crystal, space group, system, method, result
Cu5Zn4Pb, P4/mmm, -, DFT-HSE06, density of states within about 0.2 eV of the Fermi energy 0.235 states/eV per atom
tetragonal GaNbTiHf, P4mm, on the lattice of HfTiNbSn, DFT-PBEsol, "stiffness matrix element C13 70.86 GPa; stiffness matrix element C33 131.2 GPa; stiffness matrix element C44 50.31 GPa; isotropic Poisson ratio (VRH) 0.323; polycrystalline P-wave velocity 4.023 km s⁻¹; speed of sound (shear waves, polycrystal) 2.059 km s⁻¹"